anticotunnite Li₂S, -1.5% biaxial strain in the (100) plane by r²SCAN+D3(BJ) → strain-induced change in total energy 2.348 meV per atom, average of the two in-plane principal stresses (tension taken as positive) -1.860 GPa
ZrTi₂Ni₃Si₃ [P3m1], +1.5% biaxial strain in the (0001) plane by DFT-LDA → strain-induced change in total energy 6.595 meV per atom, average of the two in-plane principal stresses (tension taken as positive) 4.859 GPa
CaLaNi₂Si₄ [Amm2], +3% biaxial strain in the (100) plane by SevenNet-l3i5 (machine-learned potential) → strain-induced change in total energy 14.01 meV per atom, average of the two in-plane principal stresses (tension taken as positive) 4.014 GPa
chalcopyrite-type ZnSnP₂, +0.8% biaxial strain in the (100) plane by GGA-PBEsol → strain-induced change in total energy 0.951 meV per atom, average of the two in-plane principal stresses (tension taken as positive) 0.847 GPa
wurtzite CdSe [P63mc], -1.5% uniaxial strain along [11-20] by bond-order (force field) → strain-induced change in total energy 1.216 meV per atom, tension-positive uniaxial stress -0.966 GPa
CsNO₃ [Pmmn], +2% biaxial strain in the (100) plane, other dimensions held by r²SCAN → strain-induced change in total energy 2.339 meV per atom, average of the two in-plane principal stresses (tension taken as positive) 0.996 GPa
InAl₃Sb₂P₂ [P3m1], +1.5% uniaxial strain along [1-100], other dimensions held by revTPSS → strain-induced change in total energy 1.726 meV per atom, tension-positive uniaxial stress 1.543 GPa
RbBrF₆ [R-3m], +1.5% biaxial strain in the (10-10) plane by r²SCAN+D3(BJ)-ATM → strain-induced change in total energy 0.900 meV per atom, average of the two in-plane principal stresses (tension taken as positive) 0.577 GPa
HgTe [P3221], +2% biaxial strain in the (11-20) plane, other dimensions held by r²SCAN → strain-induced change in total energy 2.735 meV per atom, average of the two in-plane principal stresses (tension taken as positive) 0.631 GPa
Sc₂InAl₃N₆ [P-3m1], +0.8% biaxial strain in the (0001) plane by PET-OMAD-S (machine-learned potential) → strain-induced change in total energy 2.133 meV per atom, average of the two in-plane principal stresses (tension taken as positive) 4.247 GPa
In₄GaAs₃Sb₂ [R3m], +1% biaxial strain in the (11-20) plane by r²SCAN+rVV10 → strain-induced change in total energy 1.667 meV per atom, average of the two in-plane principal stresses (tension taken as positive) 0.960 GPa
TaNbCo₂Si₂ [P-4m2], -1.5% biaxial strain in the (001) plane by r²SCAN+rVV10 → strain-induced change in total energy 8.847 meV per atom, average of the two in-plane principal stresses (tension taken as positive) -6.540 GPa
delafossite YCuO2 [R-3m], +2.4% biaxial strain in the (0001) plane, other dimensions held by GGA-PBEsol → strain-induced change in total energy 12.62 meV per atom, average of the two in-plane principal stresses (tension taken as positive) 5.586 GPa
Ca₃PBr₃ [Pm-3m], -1.5% uniaxial strain along [001] by r²SCAN+D3(BJ) → strain-induced change in total energy 2.057 meV per atom, tension-positive uniaxial stress -1.598 GPa
Au₂BrI [P-42₁m], +1% uniaxial strain along [110], other dimensions held by rVV10 → strain-induced change in total energy 0.272 meV per atom, tension-positive uniaxial stress 0.278 GPa
Pb₂SSe [C2/m], -2% biaxial strain in the (001) plane by GGA-PBEsol → strain-induced change in total energy 7.267 meV per atom, average of the two in-plane principal stresses (tension taken as positive) -2.142 GPa